First-principles data

Compound, Space group, System, Method, Result
hexagonal TaK3O4, P-62m, -, r²SCAN, density 4.14 g/cm³; energy above competing phases 130 meV/atom; cohesive energy 5.06 eV/atom
tetragonal PdBeF4, I-4, temperature: 300, "Boltzmann equation in PET-MAD, on a structure that the potential relaxed and DFT didn't", "mean lattice thermal conductivity at 300 K by the Boltzmann equation in a learned potential 9.41 W/(m K); lattice thermal conductivity in its best direction at 300 K by the Boltzmann equation in a learned potential 12.25 W/(m K); lattice thermal conductivity in its worst direction at 300 K by the Boltzmann equation in a learned potential 3.74 W/(m K); ratio of the best direction's lattice thermal conductivity to the worst's at 300 K by the Boltzmann equation in a learned potential 3.28; mean lattice thermal conductivity with one isotope of each element at 300 K by the Boltzmann equation in a learned potential 9.52 W/(m K); mean width of the phonons, as a share of their frequency, at 300 K by the Boltzmann equation in a learned potential 1.6 %"